Calculations on Ca4AlGa3O10 in Fmm2, #42 with DFT (r2SCAN) yield an energy of formation of -2.78 eV per atom.
Calculations on ScInSSe in R3m with DFT (r2SCAN) yield a volume of 24.5 Å³ per atom.